First-principles data

r²SCAN+rVV10 gives the band of the C-C stretch of CH3 bonded to C (mixed with the rock of CH3 bonded to C; the higher in wavenumber of 2 such; 2 modes per cell) at the reacting site after the step O-H* + Hf(NEtMe)4 → O-Hf(NEtMe)3* + HNEtMe on (2×1)-reconstructed Si(100) surface with each dimer capped by one OH and one H and all OH on the same side of the row (1.2 nm² supercell) (remark: the product may have lower forms) a mean internuclear distance r of the bonds taking part in the stretch of 1.524 Å, an axial component of the bond's Cartesian interatomic force constant of 17.6 eV/Å² and an assigned motion's contribution to the vibrational band of 32 %.
DFT-PBEsol predicts that the band of the Ga-N stretch of NH2 bonded to Ga (2 modes per cell) at the reacting site after the step N-H* + HfCl4 → N-HfCl3* + HCl on GaN(10$\bar{1}$0) passivated with one NH$_2$ group on every outermost Ga and one H atom on every outermost N (1.0 nm² supercell) (remark: the product may have lower forms) has a mean internuclear distance r of the bonds taking part in the stretch of 1.877 Å.
rev-vdW-DF2 gives the band of the antisymmetric N-H stretch of NH2 bonded to Si (one mode per cell) at the reacting site after the step N-H* + HfBr4 → N-HfBr3* + HBr on (0001) face of beta-Si$_3$N$_4$ carrying 6.0 NH$_2$ sites and 6.0 NH sites per nm² (1.5 nm² supercell) (remark: the product may have lower forms) a mean internuclear distance r of the bonds taking part in the stretch of 1.021 Å.
r²SCAN+rVV10 gives the band of the Mo-O stretch of O bonded to Mo (one mode per cell) at the reacting site after the step O-MoO2Cl* + H2O → O-MoO2(OH)* + HCl (earlier: MoO2Cl2 binds at O-H and loses Cl as HCl) on amorphous InGaZnO4 with 6.9 OH per nm² (1.2 nm² cell) (remark: one small patch, and a learned potential made the glass; the product may have lower forms) a mean internuclear distance r of the bonds taking part in the stretch of 1.705 Å and an axial component of the bond's Cartesian interatomic force constant of 46.2 eV/Å².